Computed values

reaction Ru(EtCp)(dmpd)* → Ru(EtCp)* + dmpd* on Ru(10-15) precovered with 5.9 O per nm², 1.69 nm² cell, dmpd: 2,4-dimethylpentadienyl / harmonic transition-state theory on rev-vdW-DF2 (remark: this method missed its lab check on clean surfaces' barriers; the barrier may be far too high, as the path may not begin at the reactant's lowest pose; the layer rearranges into a higher form than its reference, and a lower one may exist; the search may have missed a lower arrangement of the layer; may be too fast, as any rise to the separated fragments isn't counted) / log10 of the reaction probability per collision from the gas (300 °C, if the layer doesn't block it) 0.0
CH3CH2I* dissociation to CH3CHI* and H* on the Rh(111) surface at a Cp precoverage of 1.9 nm⁻², lateral cell area: 1.57 nm² / harmonic transition-state theory on r²SCAN+rVV10//rev-vdW-DF2 (remark: the same calculation in rev-vdW-DF2 missed its lab check on clean surfaces' barriers; any barrier to entering the layer is left out; only an estimate, as no saddle converged; the slab's lower magnetic state isn't used; may be too fast, as any rise to the separated fragments isn't counted; a reactant or product has no intact minimum; further bonds break past the saddle) / log10 of the reaction probability per collision from the gas (300 °C, if the layer doesn't block it) 0.0
the reaction HCOOH* → HCOO* + H* on Ir(111) precovered with 1.2 (EtCp) per nm², 1.61 nm² cell / harmonic transition-state theory on r²SCAN+rVV10//rev-vdW-DF2 (remark: the same calculation in rev-vdW-DF2 missed its lab check on clean surfaces' barriers; any barrier to entering the layer is left out) / log10 of the reaction probability per collision from the gas (300 °C, if the layer doesn't block it) 0.0
the reaction MoH2(EtCp)2* → MoH2(cyclo[C(CH2CH2)CHCHCHCH])(EtCp)* + H* on Mo(110) precovered with 9.1 NH per nm², 1.75 nm² cell / harmonic transition-state theory on rev-vdW-DF2 (remark: this method missed its lab check on clean surfaces' barriers; the layer has a lower arrangement that the search missed; the program warned about an electronic state; the layer rearranges into a higher form than its reference, and a lower one may exist; may be too fast, as any rise to the separated fragments isn't counted) / log10 of the reaction probability per collision from the gas (300 °C, if the layer doesn't block it) 0.0